Computed values

With r²SCAN, we obtain for Ag2Zn7 [Cmcm] a formation energy of -0.04 eV per atom. With r²SCAN, we obtain for Cs2TmLuO4 [P-3m1, trigonal] a formation energy of -2.91 eV per atom. Calculations on TbNiAl [P-62m, hexagonal] with r²SCAN yield a formation energy of -0.61 eV per atom. With r²SCAN, we obtain for MgNi6In6 [Immm] a formation energy of -0.15 eV per atom. With r²SCAN, we obtain for Hf2ZrNi2Pd2As4 [Pm, monoclinic] a formation energy of -0.85 eV per atom. With r2SCAN+rVV10, we obtain for Cs3BS3 [P2_1/c, monoclinic] a formation energy of -1.28 eV per atom. Calculations on Cs2TlScI6 [R-3] with r2SCAN+rVV10 yield a formation energy of -1.44 eV per atom. Calculations on Ra4Mn3CmO12 [R-3m, rhombohedral] with r2SCAN+U yield a formation energy of -2.63 eV per atom. Calculations on La2MgS3 [P-3m1] with r²SCAN yield a formation energy of -2.10 eV per atom. With r²SCAN, we obtain for V3Ni5Sb5 [C2, monoclinic] a formation energy of -0.26 eV per atom. Calculations on Ag2Cl6F [C2/c] with r2SCAN+rVV10 yield a formation energy of -0.47 eV per atom. Calculations on CmVO3 [Pnma, orthorhombic] with r2SCAN+U yield a formation energy of -3.14 eV per atom.